Calculated properties

Task: estimate the a mean-field microkinetic model on rev-vdW-DF2 (worse than guessing on published processes) result for thermal ALD cycle RuCp2/purge/N2O/purge for Ru growth on Ru(0001) (doses: 10 Pa for 2 s then 100 Pa for 10 s, with 5 s purges) (remark: this model missed its lab check; the model has no sink for the precursor's carbon, so any that stays limits growth; self-limited growth).
Answer: net areal density of Ru atoms added per cycle at 400 °C 2.1 atoms/nm²